Bi12 Hf1 O20 in I23 | MACE-MPA-0 (machine-learned potential) (remark: without LO-TO splitting) | highest zone-center phonon: 667 cm-1
F3 In2 in C2/m | DFT (r2SCAN) | lattice constant a: 15.19 Å | lattice constant b: 4.284 Å | lattice constant c: 5.997 Å | density: 5.291 g/cm³ | mean distance to the nearest neighbour: 2.226 Å | β of the conventional cell: 112.8 °
Mg3CdO4 in Cmmm | N12-SX (remark: doubtful) | hole mass (harmonic mean over directions): 0.987 m_e
alpha-MnMoO4-type CrVO4 in C2/m, at 1.5 GPa | hybrid DFT (HSE06) | magnetic moment: 0.50 μB/atom
Hf1 O4 V1 in C2/m, +1.6% biaxial strain in the (001) plane | PET-OMat-S (machine-learned potential) | volume: 13.7 Å³/atom
In1 Ni2 Ti2 in P4/mbm | MACE-MPA-0 (machine-learned potential) | shear modulus (Hill average): 46.78 GPa | Young's modulus (Hill average): 124.2 GPa | elastic constant C11: 170.2 GPa | elastic constant C12: 86.22 GPa | elastic constant C13: 95.99 GPa | elastic constant C33: 182.3 GPa
Hf4Ru5In in P4/mmm | vdW-DF3-opt1 | formation energy: -0.68 eV/atom
C4 Hf2 Mo1 Si1 in P3m1, P3m1 order with 10% unlike pairs | DFT (PBEsol) | volume: 13.5 Å³/atom
Sr2FeO3Cl in P4/nmm, on the lattice of Ca2FeO3Cl | r2SCAN+D3(BJ) | theoretical band gap: 0.00 eV
Na1 O6 Sc1 Sn2 in R3 | DD-r2SCANH | theoretical band gap: 4.88 eV
Ga1 Ir1 Mg1 Ni1 in F-43m | vdW-DF-C09 | theoretical band gap: 0.00 eV
Cd3 Hg1 S3 Se1 in Amm2 | Stillinger-Weber (force field) | lowest optical phonon at the zone centre (negative if imaginary): 70.27 cm⁻¹
S3 Se1 Sn4 in Amm2 | rev-vdW-DF2 | volume: 24.8 Å³/atom
GaAl3As4 in R3m, -3% biaxial strain in the (0001) plane | mBJ | theoretical smallest direct gap: 2.283 eV [experiment: unstrained Ga0.25Al0.75As (alloy, F-43m): smallest direct gap = 2.42 eV (300 K, Schottky barrier photoresponse)]
Hg1 Pb3 S5 Sn1 in R3m | hybrid DFT (HSE06) | formation energy: -0.39 eV/atom
Ba2 Co1 Li1 N1 in P4/mmm | hybrid DFT (HSE06) | density of states within about 0.2 eV of the Fermi level: 0.454 states/eV per atom | shear modulus (Hill average): 27.06 GPa | Young's modulus (Hill average): 68.45 GPa | elastic constant C11: 85.97 GPa | elastic constant C12: 12.85 GPa | elastic constant C13: 14.10 GPa